Computed values

formula & space group & system & method & remark & result \\
\hline
triclinic Ba3LaO4 & P-1 & sulfur on the oxygen site (next to 4 Ba and 2 La), 1-in-16 replacement & r2SCAN & - & DOS near E_F (about ±0.4 eV) 0.243 states/eV per atom \\
rhombohedral CuGaSn2O6 & R3 & neutral gallium-on-copper antisite defect, cell size N_atoms = 40 & r2SCAN & doubtful: the average over energy may be far from the value at the Fermi level itself, and can even change the other way & DOS near E_F (about ±0.4 eV) 0.131 states/eV per atom \\
monoclinic AlPtPd2 & C2/m & - & r2SCAN & - & bulk elastic modulus 203 GPa \\
orthorhombic Ru2Cl5I & Amm2 & tin on the ruthenium site, 1-in-8 replacement & PBEsol & - & DOS near E_F (about ±0.4 eV) 0.634 states/eV per atom \\
monoclinic ZrMo3C2N2 & C2/m & - & OFR2 & doubtful: it includes the strain energy of another functional's geometry & E_f -0.55 eV atom⁻¹ \\
hexagonal La3NiInS7 & P63 & - & r²SCAN+rVV10 & not the ground state & E_f -1.90 eV atom⁻¹ \\
monoclinic Fe2Co3Pt4(001) slab & C2/m & 7.5 Å thick film & PBEsol+SOC & - & magnetic moment per atom 1.45 Bohr magnetons per atom \\
trigonal RaGaAs(11-20) slab & P3m1 & 8.7 Å thick film & r2SCAN & - & ionization energy 3.09 eV \\
monoclinic SrPt2SnAs(010) slab & P21/m & 6.7 Å thick film & r2SCAN & - & calculated bandgap energy 0.00 eV \\
corundum-type In2S3 & - & nickel on the indium site, 1-in-12 replacement & PBEsol & - & calculated ε(lowest unoccupied) − ε(highest occupied) 0.000 eV \\
tetragonal Ti2RhPtCu2Al2 & P-4m2 & neutral aluminum-on-copper antisite defect (site 2 of 2), 32-atom supercell, elemental reference states & r²SCAN+SOC & doubtful: it includes the strain energy of another functional's geometry & defect formation enthalpy ΔH_f -0.19 eV \\
monoclinic Hf4TaSe10 & C2/m & - & r²SCAN+D3(BJ) & - & lattice parameter a 22.89 angstrom; b lattice parameter 3.690 angstrom; lattice parameter c 8.913 angstrom \\
tetragonal Y2ScInO & P4/mmm & neutral oxygen vacancy defect, cell size N_atoms = 30 & MS0 & - & DOS near E_F (about ±0.4 eV) 0.728 states/eV per atom \\
tetragonal MoFe4 & I4/m & neutral molybdenum vacancy defect, in the molybdenum-rich limit, using a cell of 25 atoms & PBEsol & doubtful & defect formation enthalpy ΔH_f 2.75 eV \\
orthorhombic In3P2Sb(110) slab & Cmc21 & 12.7 Å thick film & vdW-DF3-opt2 & - & conduction band minimum below the vacuum level 4.34 eV \\
orthorhombic CdHg2S3 & Imm2 & - & WC & doubtful: the gap is so narrow that the bands may be crossed or inverted & calculated bandgap energy 0.09 eV \\